DFT results

- clean (001)-oriented C54 TiSi2 surface, Ru atom (bonded to 6 C, and to 2 Si and 2 Ti of the surface) of intact adsorbed RuCp2, coverage 0.64 × 10¹⁴ cm⁻²: r2SCAN+rVV10 (remark: the thin slab distorts; the surface is metastable, as it has a lower form; partly dissociated, with a bond stretched by over 18%) shortest bond length Ru-C 2.22 Å, longest bond length Ru-C 2.32 Å, shortest bond length Ru-Si (to the surface) 2.34 Å, longest bond length Ru-Si (to the surface) 2.36 Å, shortest bond length Ru-Ti (to the surface) 2.82 Å, longest bond length Ru-Ti (to the surface) 3.07 Å
- an O vacancy in amorphous In-Zn oxide (In:Zn = 1:5), mean over samples: r2SCAN (remark: a learned potential made the glass; not checked against measurements) long-range migration barrier from the deepest site (charge +2) 1.24 eV
- α-quartz SiO2, hydrogen–magnesium defect pair (H(i)–Mg(Si)), charge 0, spin 1/2, about C1 symmetry, nucleus: Si with 4 O at 1.61 Å, 1.61 Å from the atom with the most spin: r2SCAN on HSE06 geometries (remark: the isotropic part lacks core polarization) isotropic ²⁹Si hyperfine coupling a 20.9 MHz, axial ²⁹Si hyperfine coupling b (A∥ = a + 2b) 0.57 MHz
- gas-phase reaction Si2H6 → SiH2(SiH3) + H: a collision-limit estimate on ωB97M(2)//PBE0-D3(BJ) (remark: not checked against measurements) log10 of an upper bound on the high-pressure rate constant in s⁻¹ (200 °C) -23.7, log10 of an upper bound on the high-pressure rate constant in s⁻¹ (300 °C) -16.5, log10 of an upper bound on the high-pressure rate constant in s⁻¹ (400 °C) -11.4
- a-In-Ga-O (cation ratio In:Ga = 1:2), In atom (neighbours O at 2.08, 2.09, 2.23, 2.28, 2.30 and 2.38 Å; nearest metal In at 3.03 Å; 4.56 Å from the defect) at an O vacancy (charge +1; the missing O was bonded to 2 In and 1 Ga; nearest metals Ga at 1.9 Å, In at 2.7 Å, Ga at 3.0 Å, Ga at 3.2 Å and In at 3.2 Å): LAK on r2SCAN geometries (remark: not checked against measurements; a learned potential made the glass; it may ionize in a larger cell; the isotropic part lacks core polarization; this form is never the stable one in HSE06) isotropic ¹¹⁵In hyperfine coupling 66.4 MHz, principal ¹¹⁵In hyperfine value (smallest in size) 65.8 MHz, principal ¹¹⁵In hyperfine value (middle in size) 65.9 MHz, principal ¹¹⁵In hyperfine value (largest in size) 67.6 MHz
- amorphous InGaZnO_x (In/Ga/Zn molar ratio 2/2/1), Ga atom (bonded to 4 O at 1.80 to 1.89 Å) (the lower in coupling of 2 such), quenched, defect-free, sample ID 2: r2SCAN with semicore states (remark: such values missed their lab check; a learned potential made the glass) quadrupole coupling C_Q of ⁷¹Ga -26.4 MHz
- amorphous In-Zn oxide (In:Zn = 2:1), Zn atom (with a share of the trapped electrons; neighbours O at 2.02, 2.04 and 2.11 Å; nearest metal In at 2.65 Å; 3.28 Å from the defect) at interstitial H (charge -1; as a hydroxyl; nearest metals In at 2.5 Å, Zn at 2.6 Å, In at 2.7 Å, In at 2.9 Å and In at 2.9 Å): r2SCAN (remark: not checked against measurements; a learned potential made the glass; it may ionize in a larger cell; metals trap two of the electrons, and in HSE06 such forms are almost never as stable as charge +1; includes a lasting rearrangement of the glass; without the cell's charged background, about 0.2 eV higher per unit of positive charge; with the core hole its sign may differ) initial-state Zn 1s binding-energy shift (relative to its element's mean in the defect-free film) 0.84 eV, initial-state Zn 1s binding-energy shift (relative to the same atom without the defect) 0.72 eV
- gas-phase dissociation HfCl3(NMe2) → HfCl2(NMe2) + Cl: CCSD(T)//ωB97X-D3(BJ) (remark: not checked against measurements) bond dissociation energy at 0 K 5.27 eV
- hydroxylated α-Al2O3(0001), with 15.3 bridging OH per nm², reaction O-H* + Hf(NEtMe)4 → O-Hf(NEtMe)3* + HNEtMe (first ligand exchange), 1.37 nm² cell: ωB97M-V//r2SCAN+rVV10 (remark: not checked against measurements) adsorption energy before reaction (negative if bound) -1.35 eV, reaction energy (from the separated reactants to the separated products, at the best site found) -2.41 eV, reaction energy (from the separated reactants to the adsorbed products, before desorption) -0.88 eV
- rutile SnO2 (P4_2/mnm, tetragonal), substitutional scandium on the tin site (Sc(Sn)): HSE06 (remark: a lower state may be missing; a charge may not be stable; not checked against measurements) zero phonon line (electron capture at charge 0) 2.30 eV, relaxation energy (electron capture at charge 0) 1.24 eV, mean phonon energy (electron capture at charge 0) 50 meV, lower bound on the Huang Rhys factor (electron capture at charge 0) 24.9, classical barrier to nonradiative capture (electron capture at charge 0) 0.22 eV, emission peak if radiative (electron capture at charge 0) 1.06 eV
- N(CH3)2 on the (111) surface of iridium: r2SCAN+rVV10//rev-vdW-DF2 (remark: the same calculation in rev-vdW-DF2 missed its lab check) formation energy (against CH4(g), NH3(g) and H2(g)) 1.20 eV
- the gas-phase reaction Al(CH3)3 + Si(NH2)(OSiH3)3 → Al(CH3)2(NH2) + Si(CH3)(OSiH3)3, second reactant: a molecular model of an amino group on oxide; surface modeled: silicon oxynitride: ωB97X-D3(BJ) Al-C distance (reacting bond in the first reactant) 1.96 Å, Al-C Mayer bond order (reacting bond in the first reactant) 1.05, Hirshfeld charge on the Al in the first reactant 0.59 e, Si-N distance (reacting bond in the second reactant) 1.70 Å, Si-N Mayer bond order (reacting bond in the second reactant) 1.31, Hirshfeld charge on the Si at the reaction site in the second reactant 0.58 e
- Ta on W's site in free-standing monolayer 2H-WSe2: HSE06 most stable charge with Fermi level in mid gap -1 e, highest stable charge 0.00 e, lowest stable charge -1 e
- reaction RuCl(CO)* → RuCl* + CO* on Ru/Si-terminated CsCl-type RuSi(110): harmonic transition-state theory on r2SCAN+rVV10//rev-vdW-DF2 (remark: the same calculation in rev-vdW-DF2 missed its lab check on barriers) log10 of the forward rate constant in s⁻¹ (200 °C) 3.1, log10 of the forward rate constant in s⁻¹ (300 °C) 4.7, log10 of the forward rate constant in s⁻¹ (400 °C) 5.8, log10 of the backward rate constant in s⁻¹ (300 °C, per site at unit coverages) 7.3
- the reaction cyclo[CCHCH(O)CHCH]* → cyclo[CCCH(O)CHCH]* + H* on Mo(321): RPBE//rev-vdW-DF2 activation barrier from the adsorbed reactant 0.21 eV
- electron-attachment-induced cleavage of vapor-phase IrO2 into neutral IrO and the atomic oxygen anion: CCSD(T)//ωB97X-D3(BJ) (remark: not checked against measurements; some of this molecule's thresholds have a large triples correction; includes a large, rough spin-orbit shift; a ground state's spin is unsure) thermochemical threshold energy at 0 K 4.34 eV
- gas-phase reaction Te(NEt2)2 → TeH(NEt2) + EtN=CHMe: CCSD(T)//PBE0-D3(BJ) (remark: not checked against measurements) reaction enthalpy at 298 K 48.5 kJ/mol
- SiC (P6_3mc, hexagonal), substitutional Ti on the Si site at the C core of the basal 30° Shockley partial dislocation, 4H polytype, Burgers vector 1/3⟨1-100⟩, line along ⟨11-20⟩, glide plane (0001), core structure: glide set, with its core atoms paired along the line, one defect per 12.3 Å of line: r2SCAN distance from Ti to its nearest atom (at the core, charge 0) 1.97 Å, Löwdin charge of Ti (at the core, charge 0) 1.19 e, distance of its best site from the core's centre (charge 0) 2.7 Å, excess Voronoi volume of its best site in the clean core (charge 0) 4.2 %
- amorphous form of AlOF, reaction AlH* + F* + H2(g) → AlH2* + HF(g) at a top Al atom (originally bonded to 4 F and 2 O), rebuilt surface geometry, in-plane cell area 1.39 nm²: rev-vdW-DF2//r2SCAN+rVV10 (remark: not checked against measurements; a state may be metastable; one site of one small amorphous model) reaction energy of the ligand's uptake 2.07 eV
- [Zn(C3H4N2)(H2O)5]²⁺ in aqueous solution, octahedral, singlet, ligand bound by 1 ring N, protonated at ring N; ligand, in any protonation state: imidazole: ωB97M-V/SMD//B3LYP-D4 with no outer waters intrinsic atomic orbital charge on Zn 1.56 e, intrinsic atomic orbital charge on the imidazole ligand 0.12 e, mean intrinsic atomic orbital charge per water ligand 0.06 e, intrinsic atomic orbital charge on the most positive H 0.432 e
- WSi2 (I4/mmm, tetragonal), freestanding 0.45-nm-thick (110)-oriented thin film, at 300 K, for charge transport in the [1-10] direction in a slab of 2 atomic planes: RPBE on rescaled r2SCAN geometries (remark: not checked against measurements) ballistic conductance per width 4.89 G₀/nm, ballistic conductance per cross-sectional area 0.826 ×10¹⁵ S/m², ratio to the bulk's ballistic conductance per area 6.22, ratio to the bulk's conductivity (at the same constant relaxation time) 2.74
- Cl substituting for Co at the coincidence interface of B20 CoSi(001) with two sheets of graphene, one solute atom per 0.77 nm², matched at 4:15 surface cells, rotated by 15°, graphene strained by 0.8% and -3%: r2SCAN+rVV10 (remark: not checked against measurements; an idealized interface, with no sites tried inside the graphene; may not be fully relaxed; the host has moments that may be an artifact; the interface was relaxed in a higher electronic state) free-surface segregation energy from a substitutional site in bulk CoSi (negative if bound) (solute on the CoSi fracture surface) -7.90 eV
- unmodified HfO2(-111) in the monoclinic phase, ordered monolayer of the phosphonic acid C12H27O3P (R-PO(OH)2 → RPO3H* + H*, R = dodecyl, H* on a surface anion): optB88-vdW on rev-vdW-DF2 geometries (remark: not checked against measurements; a small difference, which magnifies errors; at one density or more, a proton has passed between the heads, so the equation gives their average form; at one density or more, protons moved, so the layer isn't quite the equation's product) reaction energy per added molecule (on going from 2.29 to 4.58 per nm², negative if favourable) -3.2 eV
- reaction Zr(SiH3)Cl3(g) + e⁻ → ZrCl3(g) + SiH3⁻(g): r2SCAN-D4//ωB97X-D3(BJ) (remark: not checked against measurements) thermochemical threshold energy at 0 K 0.96 eV
- perovskite-type SrTiO3 with 2 Y and 1 vacancy, both on the Sr sublattice, per 4 formula units, min-energy config. found, stress = 0, SG Pm, axes a_pc ≤ b_pc ≤ c_pc: PBEsol on r2SCAN+rVV10 geometries (remark: not checked against measurements) mean Born effective charge of Ti along a 6.08 e, mean Born effective charge of Ti along b 6.04 e, mean Born effective charge of Ti along c 6.68 e, mean Born effective charge of O along a -2.88 e, mean Born effective charge of O along b -2.89 e, mean Born effective charge of O along c -3.05 e
- Si(111) capped by a monolayer of H, one on each topmost Si, etch step (*Si)Si(OH)3 + H2O(g) → *SiH + Si(OH)4(g) (H2O breaking the last Si-Si back bond), 1.15 nm² slab cell: HSE06-D3(BJ)//r2SCAN+rVV10 (remark: not checked against measurements; the reference surface relaxed to a lower form) adsorption energy before reaction (negative if bound) -0.46 eV, reaction energy (from the separated reactants to the separated products) -0.62 eV, reaction energy (from the separated reactants to the adsorbed products, before desorption) -0.94 eV, desorption energy of the gaseous product 0.32 eV
- wurtzite GaN (P63mc), B on Ga's site next to a vacancy of Ga, charge 0, spin 3/2, about C1 symmetry, nucleus: Ga with 4 N at 1.92 to 1.95 Å, 5.44 Å from the atom with the most spin: r2SCAN on HSE06 geometries (remark: the isotropic part lacks core polarization; in a test radical the isotropic part was over 25% off the all-electron value) isotropic ⁶⁹Ga hyperfine coupling a -34.5 MHz, axial ⁶⁹Ga hyperfine coupling b (A∥ = a + 2b) -0.21 MHz
- dissociative electron attachment to gas-phase GeI producing Ge⁻ and I: ωB97M-V//ωB97X-D3(BJ) (remark: not checked against measurements) thermochemical threshold energy at 0 K 1.62 eV
- amorphous In-Ga-Zn oxide (In:Ga:Zn = 3:2:1), In atom (bonded to 6 O; 3.67 Å from the defect) at an O vacancy holding one H (charge +1; as H on metal; the missing O was bonded to 2 In, 1 Ga and 1 Zn; nearest metals Ga at 1.9 Å, Zn at 2.5 Å, In at 2.7 Å, In at 3.1 Å and In at 3.6 Å): LAK on r2SCAN geometries (remark: such values missed their lab check, which had only other elements; a learned potential made the glass) quadrupole coupling C_Q of ¹¹⁵In 197 MHz
- SiO2 on Si(001) under 1.5% biaxial compression, Si dangling bond (backed by three Si, a model of the Pb1 centre) near the interface, 1.0 Å deep in Si, measured from interface 1: HSE06 (remark: one site in one model; this method failed its lab check) transition level above valence band of amorphous SiO2 (0/-1) 4.49 eV, transition level below conduction band of amorphous SiO2 (0/-1) 2.98 eV
- β-Si3N4(0001) (NH2: 6.0 nm⁻², NH: 6.0 nm⁻²), band of the antisymmetric Mo-C stretch of C bonded to Mo and O (mixed with the skeletal bend at C bonded to Mo and O; 2 modes per cell) at the reacting site after the step Mo(CO)6 → Mo(CO)5* + CO, 1.5 nm² per periodic cell: rev-vdW-DF2 (remark: the product may have lower forms) mean length of the stretching bonds 2.041 Å
- shorted thin-film capacitor of wurtzite-structured AlN(0001) with Co-terminated CoSi2(001) as top and bottom electrodes, 8 cation planes thick, fluorite-type CoSi2 strained to fit the film, abrupt single-domain model, planes counted from the interface that the polarization points away from: r2SCAN+rVV10 (remark: not checked against measurements; an electrode reconstructed) out-of-plane polar cation-anion offset in cation plane 7 0.57 Å, out-of-plane polar cation-anion offset in cation plane 8 0.60 Å